Calculated properties

Ba2Cu15Zn2 [R-3m] by r2SCAN => principal component of the electric field gradient at the barium site 8.17 ×10²¹ V/m², barium electric field gradient (EFG) asymmetry parameter 0.00, magnitude of e²qQ/h at the Ba site 46.6 MHz, highest pure quadrupole resonance frequency of barium 23.3 MHz, principal component of the electric field gradient at the zinc site 2.38 ×10²¹ V/m², zinc electric field gradient (EFG) asymmetry parameter 0.00
SrRhAlSi2 [I-4m2, #119] by r2SCAN => principal component of the electric field gradient at the strontium site -0.48 ×10²¹ V/m², strontium electric field gradient (EFG) asymmetry parameter 0.00, magnitude of e²qQ/h at the Sr site 3.54 MHz, highest pure quadrupole resonance frequency of strontium 0.589 MHz, principal component of the electric field gradient at the aluminum site -0.52 ×10²¹ V/m², aluminum electric field gradient (EFG) asymmetry parameter 0.00
Mn3GeC [I4/mcm, #140] by r2SCAN => principal component of the electric field gradient at the germanium site -8.05 ×10²¹ V/m², germanium electric field gradient (EFG) asymmetry parameter 0.00, magnitude of e²qQ/h at the Ge site 38.2 MHz, highest pure quadrupole resonance frequency of germanium 6.36 MHz, principal component of the electric field gradient at the carbon site 0.63 ×10²¹ V/m², carbon electric field gradient (EFG) asymmetry parameter 0.00
Ta3CrAl2C2 [P3m1, #156] by r2SCAN => principal component of the electric field gradient at the chromium site 0.79 ×10²¹ V/m², chromium electric field gradient (EFG) asymmetry parameter 0.00, magnitude of e²qQ/h at the Cr site 2.87 MHz, highest pure quadrupole resonance frequency of chromium 1.44 MHz
ZnInGa6 [P4/mmm, #123] by r2SCAN => principal component of the electric field gradient at the zinc site -0.60 ×10²¹ V/m², zinc electric field gradient (EFG) asymmetry parameter 0.00, magnitude of e²qQ/h at the Zn site 1.77 MHz, highest pure quadrupole resonance frequency of zinc 0.530 MHz, principal component of the electric field gradient at the indium site 1.64 ×10²¹ V/m², indium electric field gradient (EFG) asymmetry parameter 0.00
AgInHfTe3 [P2_1/m, #11] by r2SCAN+rVV10 => principal component of the electric field gradient at the hafnium site -9.19 ×10²¹ V/m², hafnium electric field gradient (EFG) asymmetry parameter 0.21, magnitude of e²qQ/h at the Hf site 748 MHz, highest pure quadrupole resonance frequency of hafnium 160 MHz
AlB2 [P6/mmm] by r2SCAN => principal component of the electric field gradient at the aluminum site 0.24 ×10²¹ V/m², aluminum electric field gradient (EFG) asymmetry parameter 0.00, magnitude of e²qQ/h at the Al site 0.836 MHz, highest pure quadrupole resonance frequency of aluminum 0.251 MHz, principal component of the electric field gradient at the boron site 0.97 ×10²¹ V/m², boron electric field gradient (EFG) asymmetry parameter 0.00
KFeRhSe3 [P-1, #2] by r2SCAN => principal component of the electric field gradient at the potassium site -1.35 ×10²¹ V/m², potassium electric field gradient (EFG) asymmetry parameter 0.56, magnitude of e²qQ/h at the K site 1.97 MHz, highest pure quadrupole resonance frequency of potassium 1.03 MHz, principal component of the electric field gradient at the iron site -6.96 ×10²¹ V/m², iron electric field gradient (EFG) asymmetry parameter 0.24
Na3Fe(BO3)(PO4) [P2_1/m, #11] by r2SCAN+U => principal component of the electric field gradient at the phosphorus site 0.45 ×10²¹ V/m², phosphorus electric field gradient (EFG) asymmetry parameter 0.99
U3Co2Si7 [Cmmm, #65] by r2SCAN => principal component of the electric field gradient at the cobalt site 0.91 ×10²¹ V/m², cobalt electric field gradient (EFG) asymmetry parameter 0.65, magnitude of e²qQ/h at the Co site 9.29 MHz, highest pure quadrupole resonance frequency of cobalt 1.90 MHz
CaAu6Zn [P4/mmm, #123] by r2SCAN => principal component of the electric field gradient at the calcium site 2.93 ×10²¹ V/m², calcium electric field gradient (EFG) asymmetry parameter 0.00, magnitude of e²qQ/h at the Ca site 2.89 MHz, highest pure quadrupole resonance frequency of calcium 0.619 MHz, principal component of the electric field gradient at the zinc site -3.73 ×10²¹ V/m², zinc electric field gradient (EFG) asymmetry parameter 0.00
MnPuI6 [P-31m, #162] by r2SCAN+U+rVV10 => principal component of the electric field gradient at the manganese site -0.57 ×10²¹ V/m², manganese electric field gradient (EFG) asymmetry parameter 0.00, magnitude of e²qQ/h at the Mn site 4.55 MHz, highest pure quadrupole resonance frequency of manganese 1.37 MHz, principal component of the electric field gradient at the iodine site -23.9 ×10²¹ V/m², iodine electric field gradient (EFG) asymmetry parameter 0.98
Sc3Hf4TaN8 [R-3m] by r2SCAN => principal component of the electric field gradient at the scandium site -0.16 ×10²¹ V/m², scandium electric field gradient (EFG) asymmetry parameter 0.62, magnitude of e²qQ/h at the Sc site 0.851 MHz, highest pure quadrupole resonance frequency of scandium 0.175 MHz, principal component of the electric field gradient at the tantalum site 1.27 ×10²¹ V/m², tantalum electric field gradient (EFG) asymmetry parameter 0.00
Rb2CdSiTe4 [I-42m] by r2SCAN+rVV10 => principal component of the electric field gradient at the silicon site -0.40 ×10²¹ V/m², silicon electric field gradient (EFG) asymmetry parameter 0.00, principal component of the electric field gradient at the tellurium site 45.5 ×10²¹ V/m², tellurium electric field gradient (EFG) asymmetry parameter 0.64
C18H16FeNO3Re [P-1, #2] by r2SCAN+rVV10 => principal component of the electric field gradient at the nitrogen site -6.46 ×10²¹ V/m², nitrogen electric field gradient (EFG) asymmetry parameter 0.14, magnitude of e²qQ/h at the N site 3.19 MHz, highest pure quadrupole resonance frequency of nitrogen 2.51 MHz, principal component of the electric field gradient at the rhenium site 32.9 ×10²¹ V/m², rhenium electric field gradient (EFG) asymmetry parameter 0.19
CaNi(SO4)2 [C2/m, #12] by r2SCAN+U => principal component of the electric field gradient at the calcium site -3.26 ×10²¹ V/m², calcium electric field gradient (EFG) asymmetry parameter 0.52, magnitude of e²qQ/h at the Ca site 3.22 MHz, highest pure quadrupole resonance frequency of calcium 0.670 MHz, principal component of the electric field gradient at the nickel site -2.96 ×10²¹ V/m², nickel electric field gradient (EFG) asymmetry parameter 0.15
Ba3Mn2PtO9 [R-3m, #166] by r2SCAN+U => principal component of the electric field gradient at the manganese site 0.62 ×10²¹ V/m², manganese electric field gradient (EFG) asymmetry parameter 0.00, magnitude of e²qQ/h at the Mn site 4.96 MHz, highest pure quadrupole resonance frequency of manganese 1.49 MHz
Rb2SnBr2Cl4 [I4/mmm] by r2SCAN+rVV10 => principal component of the electric field gradient at the bromine site 35.0 ×10²¹ V/m², bromine electric field gradient (EFG) asymmetry parameter 0.00, magnitude of e²qQ/h at the Br site 261 MHz, highest pure quadrupole resonance frequency of bromine 131 MHz, principal component of the electric field gradient at the chlorine site 15.9 ×10²¹ V/m², chlorine electric field gradient (EFG) asymmetry parameter 0.02
Ag3Sb3O6(PO4)2 [P2_1/c, #14] by r2SCAN => principal component of the electric field gradient at the phosphorus site -3.01 ×10²¹ V/m², phosphorus electric field gradient (EFG) asymmetry parameter 0.45
C12H11NO3S2 [P-1, #2] by r2SCAN+rVV10 => principal component of the electric field gradient at the nitrogen site -4.19 ×10²¹ V/m², nitrogen electric field gradient (EFG) asymmetry parameter 0.10, magnitude of e²qQ/h at the N site 2.07 MHz, highest pure quadrupole resonance frequency of nitrogen 1.60 MHz
CaFe4Ga8 [I4/mmm, #139] by r2SCAN => principal component of the electric field gradient at the calcium site 2.35 ×10²¹ V/m², calcium electric field gradient (EFG) asymmetry parameter 0.00, magnitude of e²qQ/h at the Ca site 2.32 MHz, highest pure quadrupole resonance frequency of calcium 0.497 MHz, principal component of the electric field gradient at the iron site -3.36 ×10²¹ V/m², iron electric field gradient (EFG) asymmetry parameter 0.30
Ca3Ni2Si2 [Pbcm, #57] by r2SCAN => principal component of the electric field gradient at the nickel site 4.47 ×10²¹ V/m², nickel electric field gradient (EFG) asymmetry parameter 0.56, magnitude of e²qQ/h at the Ni site 17.5 MHz, highest pure quadrupole resonance frequency of nickel 9.21 MHz
Ti2TaPb [P4/mmm, #123] by r2SCAN => principal component of the electric field gradient at the titanium site -1.03 ×10²¹ V/m², titanium electric field gradient (EFG) asymmetry parameter 0.00, magnitude of e²qQ/h at the Ti site 6.13 MHz, highest pure quadrupole resonance frequency of titanium 1.31 MHz, principal component of the electric field gradient at the tantalum site 32.4 ×10²¹ V/m², tantalum electric field gradient (EFG) asymmetry parameter 0.00
BiInO3 [Pnma] by r2SCAN => principal component of the electric field gradient at the bismuth site 15.5 ×10²¹ V/m², bismuth electric field gradient (EFG) asymmetry parameter 0.21, magnitude of e²qQ/h at the Bi site 158 MHz, highest pure quadrupole resonance frequency of bismuth 26.3 MHz, principal component of the electric field gradient at the indium site 2.74 ×10²¹ V/m², indium electric field gradient (EFG) asymmetry parameter 0.80